Simulation summary

r2SCAN+rVV10//rev-vdW-DF2 gives MoO2(acac)2 adsorbed on Mo(110) precovered with 4.6 NH per nm² (1.75 nm² cell, acac: acetylacetonate) (remark: the same calculation in rev-vdW-DF2 missed its lab check on clean surfaces) an adsorption energy, with more negative values meaning stronger binding of -6.15 eV.
transition-state theory on HSE06-D3(BJ)//r2SCAN+rVV10 gives the etch step H(g) → H (on the site's own Si), with the surface's Si-Ge parted (the first reaction of H• near the Si-Ge back bond of (*Ge)(*GeCl)(*Si)SiCl) on Si0.5Ge0.5(100)-(2×1) with its dimer atoms each bearing one Cl (1.22 nm² cell) (remark: this method missed its lab check on barriers; another bond may react more easily; one random arrangement of the alloy; semilocal DFT tends to lower or remove radicals' barriers; the saddle may be that of another motion) a log10 of the rate in s⁻¹ at which a free site reacts over the barrier with the gas at 1 Torr, 25 °C of 5.1, a log10 of the rate in s⁻¹ at which a free site reacts over the barrier with the gas at 1 Torr, 250 °C of 5.2 and a log10 of the rate in s⁻¹ at which a free site reacts over the barrier with the gas at 1 Torr, 600 °C of 5.3.
r²SCAN predicts that a Zn atom (neighbours O at 1.85, 1.86, 2.06 and 2.41 Å; nearest metal In at 2.87 Å; 2.63 Å from the defect) at an O vacancy (charge +2; the missing O was bonded to 2 In and 2 Zn; nearest metals Zn at 2.2 Å, In at 2.5 Å, Zn at 2.6 Å, In at 2.7 Å and Zn at 3.6 Å) in amorphous In-Ga-Zn-O (In:Ga:Zn = 3:1:1) (remark: such values missed their lab check; a learned potential made the glass; the sign means little, as η is near 1) has a ⁶⁷Zn quadrupolar coupling constant C_Q of -45.3 MHz and a quadrupole asymmetry parameter η of 0.97.
LAK on r2SCAN geometries gives an O atom (bonded to 1 In and 2 Ga; 2.40 Å from the defect) at interstitial H (charge +1; as a hydroxyl; nearest metals Ga at 2.5 Å, In at 2.6 Å, Ga at 2.6 Å, In at 2.7 Å and In at 2.9 Å) in a-InGaO (In:Ga = 1:2) (remark: such values missed their lab check; a learned potential made the glass) a NQCC C_Q for ¹⁷O of 4.02 MHz.
r²SCAN gives Cl trapped at a vacancy of Rh in RhSi (Pnma) (Cl next to 4 Si and 1 Rh) (remark: not checked against measurements) a ZPE-uncorrected E_bind(Cl_i–vacancy) with attraction taken as positive of 3.78 eV and an interstitial Cl–vacancy binding energy including zero-point energy (positive = attractive) of 3.78 eV.
RPBE predicts that an ordered alloy with selenium at a site fraction x = 1/16 on the tungsten sublattice of W (Im-3m) (neutral W15Se cell of symmetry Pm-3m, in tension along [100], other stresses relaxed) (remark: not checked against measurements; earlier instabilities weren't tested) has an ideal tensile strength (first maximum of the true stress) of 22.9 GPa, a nominal tensile strain at the stress maximum of 14 % and a relative change in theoretical tensile strength σth vs. the pure host of -16.4 %.
r2SCAN+rVV10 gives a free-standing β-Ga2O3 (100) slab (C2/m phase) with 6 cation layers (indexed on a 12.2 × 3.0 × 5.8 Å cell, 2×1 cell, bare, doped with 1 Sn for Ga and 1 N for O per 35 Å² cell, dopants in the outermost cation layer) (remark: not checked against measurements) a solution energy (taking up rutile SnO2 and NH3 and giving off β-Ga2O3 and H2O) of 2.011 eV per Sn and an E_vac offset change vs. undoped film (dopant-side face − far face) of 0.10 eV.
RPBE at r2SCAN's lattice predicts that Al on La's site next to Hf on La's site in hexagonal La2O3 (P-3m1) (charge -1, C1 symmetry) has an average distance between the defect Al atom and 4 neighboring O atoms of 1.806 Å.